{"compound": "Cr5Te4Se4", "space_group": "C2/m", "method": "PBEsol+DMFT", "largest lasting magnetic moment of any d shell in the paramagnetic regime [μ_B]": 3.240, "largest instantaneous d-shell magnetic moment [μ_B]": 3.477}
{"compound": "La2Ir3NiP4", "space_group": "P-4m2", "system": "neutral missing phosphorus atom (v_P) (site 1 of 3), periodic cell with 40 atoms", "method": "PBEsol+DMFT", "largest lasting magnetic moment of any d shell in the paramagnetic regime [μ_B]": 0.109, "largest instantaneous d-shell magnetic moment [μ_B]": 1.006}
{"compound": "(001)-oriented CaCuO2 surface", "space_group": "Cmcm", "system": "film 7.7 angstroms in thickness", "method": "PBEsol+DMFT", "largest lasting magnetic moment of any d shell in the paramagnetic regime [μ_B]": 0.000, "largest instantaneous d-shell magnetic moment [μ_B]": 0.864}
{"compound": "Ni9Al2Ge", "space_group": "P4/mmm", "method": "PBEsol+DMFT", "largest lasting magnetic moment of any d shell in the paramagnetic regime [μ_B]": 0.152, "largest instantaneous d-shell magnetic moment [μ_B]": 1.003}
{"compound": "RbMn2Cr3S8", "space_group": "Cm", "method": "PBEsol+DMFT", "largest lasting magnetic moment of any d shell in the paramagnetic regime [μ_B]": 3.680, "largest instantaneous d-shell magnetic moment [μ_B]": 3.861}
{"compound": "TiGe2", "system": "slab cut parallel to the (0001) plane, film thickness ~11 Å", "method": "PBEsol+DMFT", "largest lasting magnetic moment of any d shell in the paramagnetic regime [μ_B]": 0.204, "largest instantaneous d-shell magnetic moment [μ_B]": 1.672, "quasiparticle mass enhancement": 1.131}
{"compound": "Ba2MnAs2O8", "space_group": "P-1", "system": "neutral O vacancy (site 2 of 4), 26-atom cell", "method": "PBEsol+DMFT", "largest lasting magnetic moment of any d shell in the paramagnetic regime [μ_B]": 4.849, "largest instantaneous d-shell magnetic moment [μ_B]": 4.864}
{"compound": "HfTiO4", "space_group": "Pnc2", "system": "Pd substituting for Ti, 1 in 4", "method": "PBEsol+DMFT", "largest lasting magnetic moment of any d shell in the paramagnetic regime [μ_B]": 0.040, "largest instantaneous d-shell magnetic moment [μ_B]": 1.102}
{"compound": "Fe5Co3B8", "space_group": "Pm", "system": "neutral missing boron atom (v_B) (site 3 of 8), periodic cell with 32 atoms", "method": "PBEsol+DMFT", "largest lasting magnetic moment of any d shell in the paramagnetic regime [μ_B]": 1.230, "largest instantaneous d-shell magnetic moment [μ_B]": 2.009}
{"compound": "TiVS4", "space_group": "I4_1md", "method": "PBEsol+DMFT", "largest lasting magnetic moment of any d shell in the paramagnetic regime [μ_B]": 0.568, "largest instantaneous d-shell magnetic moment [μ_B]": 1.873, "quasiparticle mass enhancement": 1.397}
{"compound": "L12 MnPd3", "space_group": "Pm-3m", "method": "PBEsol+DMFT", "largest lasting magnetic moment of any d shell in the paramagnetic regime [μ_B]": 4.113, "largest instantaneous d-shell magnetic moment [μ_B]": 4.192}
{"compound": "LuFe4Al8", "space_group": "I4/mmm", "system": "neutral missing aluminum atom (v_Al) (14-fold site), periodic cell with 26 atoms", "method": "PBEsol+DMFT", "largest lasting magnetic moment of any d shell in the paramagnetic regime [μ_B]": 1.146, "largest instantaneous d-shell magnetic moment [μ_B]": 1.996}
{"compound": "L12-ordered Fe3Pt", "method": "PBEsol+DMFT", "largest lasting magnetic moment of any d shell in the paramagnetic regime [μ_B]": 2.272, "largest instantaneous d-shell magnetic moment [μ_B]": 2.641}
{"compound": "Mo2V2S3Te5", "space_group": "P3m1", "method": "PBEsol+DMFT", "largest lasting magnetic moment of any d shell in the paramagnetic regime [μ_B]": 0.840, "largest instantaneous d-shell magnetic moment [μ_B]": 2.051}
{"compound": "TaNb2MoS8", "space_group": "P-6m2", "system": "neutral niobium self-interstitial (Nb_i), periodic cell with 48 atoms", "method": "PBEsol+DMFT", "largest lasting magnetic moment of any d shell in the paramagnetic regime [μ_B]": 0.245, "largest instantaneous d-shell magnetic moment [μ_B]": 1.748}
{"compound": "FeNi6Ge", "space_group": "P4/mmm", "method": "PBEsol+DMFT", "largest lasting magnetic moment of any d shell in the paramagnetic regime [μ_B]": 2.566, "largest instantaneous d-shell magnetic moment [μ_B]": 2.781}
{"compound": "Cr3GaC2", "space_group": "P6_3/mmc", "system": "antimony substitutional on chromium (Sb_Cr) (6-fold site), 1 out of 24", "method": "PBEsol+DMFT", "largest lasting magnetic moment of any d shell in the paramagnetic regime [μ_B]": 0.771, "largest instantaneous d-shell magnetic moment [μ_B]": 2.081}
{"compound": "(010)-oriented Ti2NiAs surface", "space_group": "P2_1/m", "system": "film 3.6 angstroms in thickness", "method": "PBEsol+DMFT", "largest lasting magnetic moment of any d shell in the paramagnetic regime [μ_B]": 0.363, "largest instantaneous d-shell magnetic moment [μ_B]": 1.677, "quasiparticle mass enhancement": 1.311}
{"compound": "V4PS8", "space_group": "F-43m", "system": "neutral V vacancy, 26-atom cell", "method": "PBEsol+DMFT", "largest lasting magnetic moment of any d shell in the paramagnetic regime [μ_B]": 0.612, "largest instantaneous d-shell magnetic moment [μ_B]": 1.885}
{"compound": "(100)-oriented CoPtCu2 surface", "space_group": "I4/mmm", "system": "film 3.6 angstroms in thickness", "method": "PBEsol+DMFT", "largest lasting magnetic moment of any d shell in the paramagnetic regime [μ_B]": 1.884, "largest instantaneous d-shell magnetic moment [μ_B]": 1.962}
{"compound": "CrWN2", "space_group": "Cm", "system": "neutral N interstitial, 32-atom cell", "method": "PBEsol+DMFT", "largest lasting magnetic moment of any d shell in the paramagnetic regime [μ_B]": 2.044, "largest instantaneous d-shell magnetic moment [μ_B]": 2.592}
{"compound": "Ti2PdNiSi4", "space_group": "Pm", "method": "PBEsol+DMFT", "largest lasting magnetic moment of any d shell in the paramagnetic regime [μ_B]": 0.111, "largest instantaneous d-shell magnetic moment [μ_B]": 1.645}
{"compound": "(010)-oriented Y2Cu2O5 surface", "space_group": "C2/m", "system": "film 3.9 angstroms in thickness", "method": "PBEsol+DMFT", "largest lasting magnetic moment of any d shell in the paramagnetic regime [μ_B]": 0.786, "largest instantaneous d-shell magnetic moment [μ_B]": 0.925}
{"compound": "VSnSe4", "space_group": "P-1", "method": "PBEsol+DMFT", "largest lasting magnetic moment of any d shell in the paramagnetic regime [μ_B]": 1.014, "largest instantaneous d-shell magnetic moment [μ_B]": 2.016, "quasiparticle mass enhancement": 1.741}